Simulation summary

## CaNi(AsO4)(OH) (P212121)
r²SCAN+U and HSE06 results
ε_inf: 3.23
ε_ion: 5.42
index of refraction (n): 1.80
birefringence: 0.030
sub-gap reflectivity R: 0.081
electronic polarisability: 9.96 Å³ per formula unit
experiment: refractive index = 1.77 (nickelaustinite, at 589 nm, least principal value, natural, contains some Cu, Zn, Fe, Mg, Co)

## Ba3In2O6 (No. 139)
DFT-r2SCAN results
ε_inf: 4.25
ε_ion: 18.0
index of refraction (n): 2.06
birefringence: 0.065
sub-gap reflectivity R: 0.120
electronic polarisability: 23.7 Å³ per formula unit